Computed values

When tetragonal BMg2N3Zn (I4/mmm, No. 139) is calculated with DFT (LDA), the average DOS within approximately ±0.4 eV of the Fermi level is 0.119 states/eV per atom.